{"formula": "bare (110) facet of IrO2", "case": "etch step *Ir + *OH + HF(g) → *Ir-F + H2O(g) (HF turning OH into H2O; once the site has reacted with 1 HF), periodic surface cell, 1.20 nm² in area", "xc": "r2SCAN+rVV10", "remark": "the saddle covers only part of the step", "zero-point energy correction to the activation barrier, relative to the adsorbed state [eV]": 0.03, "change in zero-point energy from the separated reactants to the transition state [eV]": 0.11}
{"formula": "corundum (Al2O3)", "case": "O–Si defect pair (O_{i}–Si_{Al}), charge state -1, C1 symmetry", "xc": "PBEsol at r2SCAN's lattice", "mean Si–O distance over 3 neighbors of the defect Si atom in a 80-site cell with one k-point [Å]": 1.728, "mean O–Al distance over 3 neighbors of the defect O atom in a 80-site cell with one k-point [Å]": 1.903}
{"formula": "amorphous ternary oxide containing gallium and zinc in a mole ratio of 1 to 5", "case": "O atom (bonded to 4 Zn; 3.89 Å from the defect) at interstitial H (charge -1; as H on metal; nearest metals Zn at 1.7 Å, Zn at 1.7 Å, Ga at 2.9 Å, Zn at 3.2 Å and Zn at 3.2 Å)", "xc": "r²SCAN", "remark": "such values missed their lab check; a learned potential made the glass; usually not the lowest form at this charge", "¹⁷O C_Q [MHz]": -1.69, "EFG asymmetry parameter η": 0.50}
{"formula": "Pbcn GeO2 (110) slab model (α-PbO2 prototype, 4 cation layers, no substrate)", "case": "hkl in the 4.3 × 5.3 × 4.8 Å cell setting, 2 H2O/33 Å² adsorbed on each face", "xc": "one-shot HSE06 on r2SCAN+rVV10 orbitals and geometries", "remark": "not checked against measurements; sensitive to the arrangement of H", "ionization potential change ΔI compared with the bare slab (bulk valence band top to vacuum level, both faces averaged) [eV]": -0.54}
{"formula": "zircon (ZrSiO4)", "case": "Au in an interstitial position, in the energetically most favorable arrangement on its migration route", "xc": "r²SCAN", "remark": "not checked against measurements", "P_min (q = +1, E_F at VBM), lowest principal value of the elastic dipole tensor P_ij (P > 0 for expansion) [eV]": 12.4, "elastic dipole P_mid (intermediate eigenvalue, positive for outward expansion of the crystal), charge +1, E_F = VBM [eV]": 20.4, "most positive principal value of the elastic dipole tensor for charge state +1, Fermi level pinned at the VBM (positive for an expansive defect) [eV]": 24.5}
{"formula": "a shorted capacitor of wurtzite Al0.67Sc0.33N (0001) between Ti-ended TiN(111) electrodes", "case": "8 cation planes thick, ordered alloy with zigzag chains of the rarer cation, rock-salt TiN strained to fit the film, abrupt single-domain model, with Ru in place of the metal of the electrode's first plane at its top interface, polarized toward the top interface", "xc": "PBEsol on r2SCAN+rVV10 geometries", "remark": "the same calculation in HSE06 missed its lab check; the electrode is strained by up to 5.6%", "n-type SBH (polarization away from the interface) [eV]": 0.48, "φ_Bn at the interface where P points from the film into the electrode [eV]": 1.48, "hole Schottky barrier height with polarization pointing away from the interface [eV]": 2.38, "hole barrier height for polarization directed toward the interface [eV]": 1.38}
{"formula": "Sr,Nb-codoped polar orthorhombic HfO2 (Pca2₁) with 6.25% Sr and 12.5% Nb on the cation sites", "case": "0 GPa, one Hf26Nb4Sr2O64 quasirandom supercell, spatially uniform +P to −P switching, cross-plane oxygen motion through Pbcm", "xc": "HSE06 on r2SCAN+rVV10 geometries", "calculated E_g (at the transition state) [eV]": 4.21}
{"formula": "hexagonal La2O3", "sg": "P-3m1", "case": "Sc replacing La, charge -1, spin 1/2, about Cs symmetry, nucleus: La with 7 O at 2.33 to 2.77 Å, 6.73 Å from the atom with the most spin, mean of 2 alike", "xc": "DD-PBE0 on HSE06 geometries", "remark": "hardly checked against measurements for such a metal; the cell is far too small for this state; the orbital term is left out, and may be large; the isotropic part lacks core polarization", "A_iso(¹³⁹La) [MHz]": 14.0, "b(¹³⁹La) (A∥ = a_iso + 2b) [MHz]": -0.25}
{"formula": "gas-phase TaH(CH3)2Cl2 + BH3 ligand-exchange product complex before dissociation into TaH2(CH3)Cl2 and BH2CH3", "case": "singlet spin state", "xc": "PW6B95-D3(BJ)//ωB97X-D3(BJ)", "remark": "not checked against measurements", "enthalpy minus the summed enthalpies of the isolated reactants, all at 298 K [kJ/mol]": -175.7}
{"formula": "amorphous In-Ga-Zn oxide (In:Ga:Zn = 2:3:1)", "case": "In atom (bonded to 6 O; 3.05 Å from the defect) at interstitial H (charge -1; as H on metal; nearest metals Ga at 1.6 Å, Ga at 2.3 Å, Ga at 2.5 Å, Ga at 2.7 Å and Ga at 3.0 Å)", "xc": "r²SCAN", "remark": "such values missed their lab check, which had only other elements; a learned potential made the glass; usually not the lowest form at this charge; the sign means little, as η is near 1", "¹¹⁵In quadrupolar coupling constant C_Q [MHz]": 239, "EFG asymmetry parameter η": 0.94}
{"formula": "amorphous In-Zn oxide (In:Zn = 2:1)", "case": "Zn atom (neighbours O at 1.91, 1.92, 1.93 and 2.16 Å; nearest metal Zn at 2.71 Å; 2.91 Å from the defect) at an O vacancy (charge +2; the missing O was bonded to 3 In and 1 Zn; nearest metals In at 2.3 Å, In at 2.5 Å, In at 2.6 Å, In at 2.8 Å and Zn at 2.9 Å)", "xc": "LAK on r2SCAN geometries", "remark": "such values missed their lab check; a learned potential made the glass; includes a lasting rearrangement of the glass", "⁶⁷Zn NQCC (C_Q) [MHz]": 26.8, "EFG asymmetry parameter η": 0.44}
{"formula": "reaction Cu(dmap)2* → Cu(dmap)* + dmap* on Al-terminated θ-CuAl2(001)", "case": "dmap: 1-dimethylamino-2-propoxide", "xc": "harmonic transition-state theory on r2SCAN+rVV10//rev-vdW-DF2", "remark": "the same calculation in rev-vdW-DF2 missed its lab check on barriers; a bond is so stretched that an adsorbate may be little more than its pieces", "base-10 logarithm of the forward reaction rate constant in s⁻¹ at 200 °C": 10.1, "base-10 logarithm of the forward reaction rate constant in s⁻¹ at 300 °C": 10.5, "base-10 logarithm of the forward reaction rate constant in s⁻¹ at 400 °C": 10.8}
{"formula": "supported Nb6 cluster on the bare (10-10) facet of ZnO in the wurtzite (B4) structure", "case": "lowest-energy structure found, unreacted with the surface", "xc": "rev-vdW-DF2", "remark": "the same calculation in r2SCAN+rVV10 missed its lab check; a larger cell may hold a lower, longer shape; rests on an intact structure that is metastable against reacting with the surface; the program warned about an electronic state", "average binding energy per atom of the supported cluster, free-atom reference (positive = bound) [eV]": 5.72}
{"formula": "interstitial O near the a-HfO2/a-Al2O3 interface", "case": "depth 4.4 Å in a-HfO2 from interface 2, q = +2: 1 Hf and 2 O neighbours, q = -2: 3 Hf neighbours, E_F = E_VBM(a-HfO2), referenced to gas-phase O2", "xc": "HISS", "remark": "one site in one model; not converged with the cell's size; not checked against measurements", "E_f (q = -1) [eV]": 3.27, "E_f (q = -2) [eV]": 4.35}
{"formula": "pristine Ni(111)", "case": "ordered monolayer of the thiol C6H6S (R-SH → RS* + ½ H2, R = phenyl), packing density 4.81 molecules/nm², 2 per supercell", "xc": "r2SCAN+rVV10 on rev-vdW-DF2 geometries", "remark": "not checked against measurements", "reaction energy per molecule relative to the uncoated surface and gas-phase molecules (negative = favorable) [eV]": -2.11, "work function of the surface without the monolayer [eV]": 5.03}
{"formula": "the reaction H2* → 2 H* on Mo(110) precovered with 2.3 (EtCp) per nm²", "case": "1.75 nm² cell", "xc": "rev-vdW-DF2", "remark": "not checked against measurements; an adsorbed state may be short-lived; it may split as it lands", "reaction energy E_rxn, non-interacting separate adsorbates [eV]": -1.25}